{"formula": "m-zirconia", "case": "La-H pair (La_Zr–H_i), charge -1, spin 1/2, about C1 symmetry, nucleus: Zr with 7 O at 2.09 to 2.27 Å, 3.32 Å from the atom with the most spin", "xc": "PBEsol on HSE06 geometries", "remark": "not checked against measurements; this charge is never the stable one; the sign means little, as η is near 1", "⁹¹Zr quadrupole coupling constant CQ [MHz]": -18.5}